DFT results

We ran PET-OMat-S (machine-learned potential) on HfAu2Cu (P4/mmm) (remark: without LO-TO splitting) and found that its top optical phonon is 156 cm⁻¹.
When W4Ag (I4/m) is calculated with DFT-PBEsol, the shear modulus (Hill average) is 83.72 GPa, the Young's modulus (Hill average) is 227.6 GPa, the elastic constant C11 is 382.6 GPa, the elastic constant C12 is 172.7 GPa, the elastic constant C13 is 234.6 GPa and the elastic constant C33 is 383.6 GPa.
When NiSi2 (P4/mmm) is calculated with DFT-r2SCAN, the energy of formation is -0.1 eV per atom. In the lab, NiSi2 (Fm-3m) shows a formation enthalpy of -85.8 kJ/mol, or -0.296 eV/atom.
We ran DD-RSH-CAM on cubic BAs (F-43m) (-0.8% uniaxial strain along [110]) and found that its calculated smallest direct gap is 4.000 eV. Measurements on unstrained BAs (F-43m) find a smallest direct gap of 4.12 eV (298 K, ellipsometry).
We ran DFT-PBEsol on Ti2NbAu (P4/mmm) (keeping the Zr2NbAu lattice) (remark: doubtful; without LO-TO splitting) and found that its top optical phonon is 207 cm⁻¹.
We ran DFT-PBEsol on NaAg3TiSe4 (P-43m) and found that its volume is 26 Å³ per atom.
When Ge2As2Te5 (P-3m1) (-1.5% uniaxial strain along [11-20]) is calculated with r2SCAN+rVV10 (remark: without LO-TO splitting), the top optical phonon is 197 cm⁻¹.
We ran DFT-HSE06 on MgIn2P2 (P63/mmc) and found that its density of states within about 0.2 eV of the Fermi level is 0.023 states/eV per atom.
We ran DFT-HSE06 on HgRh2NiC (P4/mmm) and found that its density of states within about 0.2 eV of the Fermi level is 0.122 states/eV per atom, its shear modulus (Hill average) is 88.26 GPa, its Young's modulus (Hill average) is 234.6 GPa, its elastic constant C11 is 387.0 GPa, its elastic constant C12 is 164.7 GPa and its elastic constant C13 is 163.1 GPa.
When Cs4RbCuO2Te (P4/mmm) (+1.12% shear strain between [110] and [001]) is calculated with GW (G0W0 from r2SCAN), the calculated smallest direct gap is 1.728 eV.
We ran DFT-r2SCAN on K4Cu4Se3S (Imm2) and found that its hole mass (harmonic mean over directions) is 0.254 m_e, its highest zone-centre vibration of the computed cell is 276.8 cm⁻¹ and its energy of mixing from KCuSe and KCuS in the P63/mmc structure is 4.075 meV/atom.
We ran vdW-DF-cx on ZrTa2Si2 (P4/mbm) (remark: doubtful: it includes the strain energy of another functional's geometry) and found that its energy of formation is -0.7 eV per atom.